Calculated properties

Compound; System; Theory; Remark; Result
a-Si3N4 with 4.3 NH2/nm² and 4.3 NH/nm²; reaction N-H* + HfCp2Me2 → N-Hf(C5H5)2Me* + CH4 (HfCp2Me2 = bis(cyclopentadienyl)dimethylhafnium), surface cell area 1.16 nm²; r²SCAN+rVV10; "one patch of a glass that a learned potential made; the slab has a lower form"; "H–C separation at the saddle point for the bond that forms 1.43 Å; Hf–N separation at the saddle point for the bond that forms 2.30 Å; N–H separation at the saddle point for the bond that breaks 1.29 Å; Hf–C separation at the saddle point for the bond that breaks 2.62 Å; lower bound on the saddle-point imaginary frequency 1232 cm-1; ΔE_ZPE of the transition state with respect to the isolated reactants 0.01 eV"
H/O/TiN(111) with a full O layer on the next-layer N sites and an H:O ratio of 1:3, H sitting on O; reaction O-H* + HfCpCl3 → O-HfCl3* + CpH (HfCpCl3 = trichloro(cyclopentadienyl)hafnium), surface cell area 0.93 nm²; r²SCAN+rVV10; -; "H–C separation at the saddle point for the bond that forms 1.47 Å; Hf–O separation at the saddle point for the bond that forms 3.69 Å; O–H separation at the saddle point for the bond that breaks 1.19 Å; lower bound on the saddle-point imaginary frequency 1027 cm-1"
amorphous SiO2 with 4.1×10¹⁴ OH/cm²; reaction O-H* + Ru(cymene)(chd) → O-Ru(chd)(cymene·H)* (Ru(cymene)(chd) = (1,3-cyclohexadiene)(p-cymene)ruthenium), surface cell area 1.45 nm²; r²SCAN+rVV10; "one patch of a glass that a learned potential made; the reference surface relaxed to a lower form; the slab has a lower form"; "H–C separation at the saddle point for the bond that forms 1.28 Å; Ru–O separation at the saddle point for the bond that forms 3.29 Å; O–H separation at the saddle point for the bond that breaks 1.58 Å; lower bound on the saddle-point imaginary frequency 113 cm-1"
amorphous TiO2 with 4.1×10¹⁴ OH/cm²; reaction O-H* + HfCp(OMe)3 → O-Hf(OMe)3* + CpH (HfCp(OMe)3 = (cyclopentadienyl)trimethoxohafnium), surface cell area 1.46 nm²; r²SCAN+rVV10; one patch of a glass that a learned potential made; "H–C separation at the saddle point for the bond that forms 1.32 Å; Hf–O separation at the saddle point for the bond that forms 2.13 Å; O–H separation at the saddle point for the bond that breaks 1.32 Å; lower bound on the saddle-point imaginary frequency 936 cm-1"
β2(2×4) reconstruction of otherwise bare GaAs(001); "reaction H2(g) + CH3* → H* + CH4(g) (exchange with a surface group; the molecule's H atom bonds to the surface group's C atom, and the rest of the molecule stays on the surface) at a surface Ga atom at the trench's edge, H on an adjacent As, 2.55 nm² surface cell"; r²SCAN+rVV10; -; "TS distance between the H and C atoms that become bonded 1.41 Å; R(H-H) in the transition-state geometry, bond broken 1.14 Å; transition-state interatomic distance of the Ga–C bond broken in the reaction 2.22 Å; minimum possible magnitude of the imaginary frequency at the saddle point 1583 cm-1"
Si(111) slab whose topmost Si atoms each carry one H; reaction Si-H* + MgCp2 → Si-Mg(C5H5)* + CpH (ligand exchange on a hydrogen-ended surface), cell area 1.15 nm²; r²SCAN+rVV10; -; "saddle-point distance R(H···C) of the bond formed in the reaction 1.38 Å; saddle-point distance R(Mg···Si) of the bond formed in the reaction 3.14 Å; saddle-point distance R(Si···H) of the bond broken in the reaction 1.92 Å; Mg-C distance at the transition state (a bond that the reaction breaks, shortest of 5) 2.42 Å; Mg-C distance at the transition state (a bond that the reaction breaks, longest of 5) 2.57 Å; lower limit on νi of the TS imaginary mode 806 cm-1"
hydroxylated β-Ga2O3(010) with a terminal-OH coverage of 5.8 per nm² and a bridging-OH coverage of 5.8 per nm²; "reaction O-H* + InMe2(dmp) → O-InMe(dmp)* + CH4 (first ligand exchange; dmp = 3-dimethylaminopropyl), 1.37 nm² supercell"; r²SCAN+rVV10; -; "TS distance between the H and C atoms that become bonded 1.55 Å; TS distance between the In and O atoms that become bonded 3.33 Å; transition-state interatomic distance of the O–H bond broken in the reaction 1.13 Å; transition-state interatomic distance of the In–C bond broken in the reaction 2.46 Å; minimum possible magnitude of the imaginary frequency at the saddle point 494 cm-1"
hydroxylated monoclinic ZrO2(-111) facet bearing 4.5 bridging OH groups per square nanometer; reaction O-H* + Ru(PhEt)(Et-chd) → O-Ru(Et-chd)(PhEt·H)* (Ru(PhEt)(Et-chd) = (1-ethyl-1,4-cyclohexadiene)(ethylbenzene)ruthenium), surface cell area 1.33 nm²; r²SCAN+rVV10; -; "H–C separation at the saddle point for the bond that forms 1.43 Å; Ru–O separation at the saddle point for the bond that forms 2.31 Å; O–H separation at the saddle point for the bond that breaks 1.32 Å; lower bound on the saddle-point imaginary frequency 1310 cm-1"
4H-polytype SiC(11-20) otherwise covered by H; "reaction NH2* → NH* + H* (decomposition of an adsorbed fragment; the group's H moves to a surface C atom that is bonded to its site) at two bonded surface atoms (Si-NH2 and bare C), 1.07 nm² supercell"; r²SCAN+rVV10; -; "TS distance between the H and C atoms that become bonded 1.36 Å; transition-state interatomic distance of the N–H bond broken in the reaction 1.43 Å; minimum possible magnitude of the imaginary frequency at the saddle point 2131 cm-1"
native oxide of tungsten, modeled as amorphous WO3 with 4.1 OH per nm²; reaction O-H* + HfCpCl3 → O-HfCl3* + CpH (HfCpCl3 = trichloro(cyclopentadienyl)hafnium), surface cell area 1.46 nm²; r²SCAN+rVV10; one patch of a glass that a learned potential made; "H–C separation at the saddle point for the bond that forms 1.37 Å; Hf–O separation at the saddle point for the bond that forms 2.16 Å; O–H separation at the saddle point for the bond that breaks 1.26 Å; lower bound on the saddle-point imaginary frequency 1091 cm-1"
AlN(0001) with 75% of the surface Al atoms bearing NH2 and 25% bearing NH3; reaction N-H* + HfCp(NMe2)3 → N-Hf(NMe2)3* + CpH (HfCp(NMe2)3 = (cyclopentadienyl)tris(dimethylamido)hafnium), surface cell area 1.00 nm²; r²SCAN+rVV10; the polar slab has an unscreened field; "H–C separation at the saddle point for the bond that forms 1.40 Å; Hf–N separation at the saddle point for the bond that forms 2.43 Å; N–H separation at the saddle point for the bond that breaks 1.37 Å; lower bound on the saddle-point imaginary frequency 1213 cm-1"